Simulation summary

Q: What does r²SCAN give for CaRhZn4 (Pmma)?
A: The states at the Fermi level per eV per atom of its element (Ca 3d) is 0.38, the states at the Fermi level per eV per atom of its element (Rh 4d) is 0.37 and the states at the Fermi level per eV per atom of its element (Zn 3d) is 0.007.

Task: estimate the HSE06 result for Ba3HfO9Ru2 (P6_3/mmc).
Answer: calculated least direct gap 1.12 eV

Q: What does r²SCAN give for BaIn2 (Imma)?
A: The elastic constant (C44) is 29.8 GPa, the elastic constant (C55) is 31.5 GPa and the elastic constant (C66) is 25.6 GPa.

Q: What does r2SCAN+rVV10 give for BaCeSe4 (C2/m)?
A: The states at the Fermi level per eV per atom of its element (Ba 5d) is 0.021, the states at the Fermi level per eV per atom of its element (Ce 5d) is 0.045, the states at the Fermi level per eV per atom of its element (Ce 4f) is 2.55 and the states at the Fermi level per eV per atom of its element (Se 4p) is 0.13.

Task: estimate the r2SCAN+U+rVV10 result for Br6LiNa2V (R3).
Answer: electron effective mass 5.40 electron masses

Task: estimate the r²SCAN result for V4C2AsS (P-6m2).
Answer: plasma frequency 3.88 eV, rms Fermi velocity 3.46 ×10⁵ m/s, resistivity times mean free path 12.1 ×10⁻¹⁶ Ω m², lowest plasma frequency 3.57 eV, highest plasma frequency 4.03 eV and resistivity times mean free path along best axis 10.9 ×10⁻¹⁶ Ω m²

Task: estimate the r2SCAN+rVV10 result for C32H22As2N4O2 (P-1).
Answer: calculated least direct gap 2.93 eV

Q: What does r²SCAN give for Mo3B (Cmcm)?
A: The states at the Fermi level is 0.63 per eV per atom.

Task: estimate the r²SCAN result for Zr6CoGa2 (P-62m).
Answer: states at the Fermi level per eV per atom of its element (Zr 4d) 1.05, states at the Fermi level per eV per atom of its element (Co 3d) 0.56, states at the Fermi level per eV per atom of its element (Ga 4s) 0.023 and states at the Fermi level per eV per atom of its element (Ga 4p) 0.31

Q: What does r²SCAN give for Ba4LaIn5 (P4/mmm)?
A: The nearest neighbours (In–In) is 3.41 Å, the nearest neighbours (La–In) is 3.42 Å and the nearest neighbours (Ba–In) is 3.66 Å.

Task: estimate the r2SCAN+U result for CuCr3O8 (C2/m).
Answer: effective density of valence states at 300 K 1e+20 per cm³, distance to the next valence band of its spin 0.20 eV and distance to the valence top of the other spin 0.43 eV

Q: What does r2SCAN+rVV10 shifted to the HSE06 gap give for CrK3Sc2Se6 (C2/m)?
A: The refractive index at 589 nm (perpendicular to the ab plane) is 2.55, the refractive index at 589 nm (along b) is 3.09 and the refractive index at 589 nm (along a) is 3.09.